Calculated properties

r2SCAN meta-GGA run on Hf3Si3N8 (C2), Si-site In (In_Si) (site 2 of 2), 1 in 6 finished: unit-cell parameter a = 9.673 angstrom, b-axis length = 7.304 angstrom, cell length c = 6.625 angstrom, avg. dopant–NN distance (4 neighbors) = 2.214 angstrom, relative variation of the volume per atom = 4.529 %
DFT (PBEsol) run on MgCdZn2O4 (P-42m), neutral Zn vacancy, 32-atom cell, from the pure elements finished: formation enthalpy = 5.72 eV
HSE06 hybrid DFT run on (10-10)-oriented BaO surface (P6_3/mmc), 15.6 Å film finished: ionization potential (IP) = 3.50 eV [expt.: BaO (Fm-3m): ionisation energy = 5 eV (photoemission threshold)]
DFT-LDA run on Pt2Sn3 (P6_3/mmc), Pt-site Ge (Ge_Pt), 25% Ge finished: electronic DOS in a window of about ±0.4 eV centered on the Fermi energy = 0.402 states/eV per atom
HSE06 hybrid DFT run on V2MoPd (P4/mmm) (remark: doubtful: it includes the strain energy of another functional's geometry) finished: formation energy = -0.12 eV/atom
MACE-MPA-0 (machine-learned potential) run on Ba3In2Bi3Sb (Cm) finished: bulk modulus B0 = 24 GPa
rVV10 run on Ta2Mo3S5Se5 (Cm), sheet, 1 layer (remark: doubtful) finished: vacuum work function = 5.62 eV
PET-MAD-S 1.6 (machine-learned potential) run on Ca5Bi3O (Fmmm), Bi-site Ge (Ge_Bi) (9-fold site), 1 in 12 finished: substitution energy E_sub = 0.73 eV
HSE06 hybrid DFT run on LaTa2Ir2 (I4/mmm) finished: electronic DOS in a window of about ±0.4 eV centered on the Fermi energy = 0.501 states/eV per atom
GAM run on Ba4SrCaN2Bi2 (Cmmm) finished: cell volume per atom = 33.9 A^3/atom
PBEsol+DMFT run on NbC (Amm2) finished: theoretical electronic band gap = 0.00 eV [expt.: NbC (NaCl type, Fm-3m): band gap = 0 eV (a metal, no gap)]
WC run on Rh3Sn4, (100) film, about 12 Å thick finished: vacuum work function = 4.03 eV